Calculated properties

Q: What does a mean-field microkinetic model on rev-vdW-DF2 (worse than guessing on published processes) give for thermally activated (plasma-free) ALD of Ti5Si3 on Ti5Si3(0001) exposing both Si and Ti, half-cycles in the order TiCl4, SiH2Cl2 (doses: 10 Pa for 2 s then 100 Pa for 10 s, with 5 s purges) (remark: this model missed its lab check; some by-products' volatility is assumed; no growth of Ti5Si3, with solid TiCl3 favoured; that may be false, as this functional puts deposition too far uphill)?
A: The net growth per cycle (GPC) of Si at 100 °C is 0.00 atoms/nm² and the net growth per cycle (GPC) of Ti at 100 °C is 0.00 atoms/nm².